| Compound | Space group | Case | Method | Remark | EA [eV] |
|---|---|---|---|---|---|
| tellurium(IV) oxide (TeO2) | Ima2 | (100) face, 10.4 Å thick film | DFT-PBEsol | doubtful: the cells may differ in a second way, such as a distortion that only some of them made, so their differences needn't come from the stated change | 4.19 |
| RbMgSbBr6 (11-20) surface | P312 | 7.1 Å thick film | DFT-r2SCAN | - | 3.68 |
| ordered Si0.5Ge0.5 (010) surface | Cm | 5.9 Å slab, dangling bonds saturated with H | DFT-PBEsol | - | 3.36 |
| CaTlSbCl6 (11-20) surface | P312 | 3.5 Å thick film | DFT-r2SCAN | - | 4.20 |
| Pb4CdS3Se2 (11-20) surface | R3m | 4.2 Å thick film | DFT (LDA) | - | 3.54 |
| Sb2SeTe2 | P-1 | 2D form, layer count 1 | HSE06+D3 | - | 4.31 |
| In2S2Se (001) surface | C2/c | 6.0 Å thick film | DFT-PBEsol | - | 4.69 |
| rubidium nickel tribromide (RbNiBr3) | P6_3/mmc | (10-10) face, 6.3 Å thick film | HISS | not the ground state | 2.49 |
| Hg2ZnSeTe2 (010) surface | Cm | 6.6 Å thick film | MS1 | - | 4.08 |
| Rb5H3Cl2 (010) surface | C2/m | 4.3 Å thick film | DFT-PBEsol | doubtful: the cells may differ in a second way, such as a distortion that only some of them made, so their differences needn't come from the stated change | 0.82 |
| Ag2AlBSe4 (100) surface | I-4 | 14.4 Å thick film | DFT-PBEsol | - | 4.79 |
| titanium orthosilicate (TiSiO4) | - | slab cut parallel to the (010) plane, slab thickness of about 9 Å, surface indexed in the ordered cell | DFT-PBEsol | - | 5.49 |
| ordered Mg0.25Zn0.75O (010) surface | P2_1/m | 7.5 Å thick film | DFT-r2SCAN | - | 4.21 |
| ordered Sn0.5Ge0.5O2 (100) surface | I4_1md | 9.8 Å thick film | TM | - | 5.99 |
| Na2HgSe2 (110) surface | I4/mmm | 9.0 Å thick film | DFT-PBEsol | - | 3.62 |
| elemental tin (Sn) | P6_3/mmc | (0001) face, 7.6 Å slab, dangling bonds saturated with H | WC | - | 4.40 |
| BiGaTeO6 (11-20) surface | P312 | 5.2 Å thick film | DFT-r2SCAN | - | 4.81 |
| magnesium zirconium trioxide (MgZrO3) | R-3 | (10-11) face, 8.8 Å thick film | DFT-r2SCAN | - | 2.37 |
| Pb3Sn2S3Se2 (110) surface | I4mm | 11.8 Å thick film | WC | - | 3.25 |
| PbZrF6 | - | (110) film, about 9 Å thick | DFT-r2SCAN | - | 2.99 |
| BaYNO (100) surface | Pca2_1 | 3.6 Å thick film | DFT-PBEsol | - | 1.55 |
| BiGaO3 (001) surface | P2_1/c | 15.1 Å thick film | DFT-r2SCAN | - | 2.54 |
| LiAg3Cl4 (100) surface | I-42m | 8.7 Å thick film | WC | - | 4.96 |
| platinum ditelluride (PtTe2) | P6_3mc | 2D form, layer count 1 | r2SCAN+rVV10 | - | 4.13 |
| Cs2MnF2Cl4 | I4/mmm | (100) surface, 13.8 Å film | DFT-HSE06 | - | 5.54 |
| Si2CSn (100) surface | Fmm2 | 12.8 Å thick film | vdW-DF2 | - | 4.25 |
| LiZrRhPb (110) surface | F-43m | 9.2 Å thick film | HISS+SOC | - | 2.90 |
| CsO4Br (001) surface | I4_1/amd | 11.1 Å thick film | DFT-r2SCAN | - | 3.29 |
| Sr2ZnNAs | P21/m | (010) surface, 4.0 Å film | MS-PBEl | - | 1.79 |
| tantalum(III) nitride (TaN) | I4_1md | (110) face, 9.2 Å thick film | DFT-r2SCAN | - | 2.64 |
| trirutile Cr2TeO6 (001) surface | - | 9.1 Å thick film | r2SCAN+rVV10 | - | 5.67 |
| LaBiO4 | C2/c | (001) surface, 10.3 Å film | DFT-r2SCAN | - | 4.81 |